tetragonal zirconium lead oxide ZrPbO<sub>4</sub> [I4<sub>1</sub>md]; r²SCAN+rVV10; calculated VBM–CBM gap 1.3 eV
Au3Ga2Al, (001) film, about 10 Å thick ({001} on the underlying tetragonal axes), with Ag for the outermost Au; PBEsol; calculated VBM–CBM gap 0.0 eV